DFT results

Ni-Al compound Ni2Al (space group Cmc21, No. 36)
functional: DFT-PBEsol
lowest optical phonon at the zone centre (negative if imaginary): 83.07 cm⁻¹

ordered Hf0.5Zr1.5Cu (space group P4mm, No. 99)
functional: PET-OMat-S (machine-learned potential)
lowest optical phonon at the zone centre (negative if imaginary): 66.97 cm⁻¹

monoclinic nickel(II) tungstate, +3% biaxial strain in the (100) plane
functional: DFT-HSE06
remark: not the ground state
lowest optical phonon at the zone centre (negative if imaginary): 82.64 cm⁻¹

ZnMgCdSSe2 (space group Cc, No. 9), +1.5% uniaxial strain along [010], other dimensions held
functional: DFT-r2SCAN
lowest optical phonon at the zone centre (negative if imaginary): 49.18 cm⁻¹
mean electronic relative permittivity: 5.309
long-wavelength refractive index (mean over directions): 2.304

ordered LiSnBr0.5Cl2.5 (space group P1, No. 1)
functional: DFT-r2SCAN
lowest optical phonon at the zone centre (negative if imaginary): 41.01 cm⁻¹

ordered Sn0.5Si0.5HfO4 (space group C2/m, No. 12)
functional: PET-OMat-S (machine-learned potential)
lowest optical phonon at the zone centre (negative if imaginary): 68.27 cm⁻¹
mean lattice thermal conductivity at 300 K: 8.137 W/(m K)
mean lattice thermal conductivity at 300 K with a single isotope of each element: 8.196 W/(m K)

Mg2BeS3 (space group Cc)
functional: MACE-MPA-0 (machine-learned potential)
lowest optical phonon at the zone centre (negative if imaginary): 92.99 cm⁻¹

AlGa3N3Sb (space group Cm, No. 8), on the lattice of In3AlN3Sb
functional: PET-MAD-S 1.6 (machine-learned potential)
lowest optical phonon at the zone centre (negative if imaginary): -25.76 cm⁻¹